Calculated properties

At the HISS level, a W-on-Hf substitution (W_Hf) in monoclinic HfO2 (space group P21/c) (spin magnetic moments of 0 and 1 μB in charge states +2 and +1, respectively) (remark: such values missed their lab check) shows a vertical emission energy for radiative electron capture at charge state +2 of 2.43 eV and a vertical absorption energy for exciting an electron from the defect at charge +1 to the conduction band of 4.43 eV.